Computed values

PBEsol on r2SCAN+rVV10 geometries gives a vacuum-separated HfO2 (101) slab containing 6 cation planes and constructed from the tetragonal structure (space group P42/nmc) (indexed with a = 3.6 Å, b = 3.6 Å, c = 5.2 Å, no adsorbates, Sc-doped in the second cation layer, 2 Sc on Hf sites and 1 O vacancy per 45 Å² cell) (remark: not checked against measurements; the doped film is only metastable) a solution energy (taking up bixbyite Sc2O3 and giving off monoclinic HfO2) of -0.144 eV per Sc and a Δ(E_vac,near − E_vac,far) on doping (faces near to and far from the dopants) of -0.85 eV.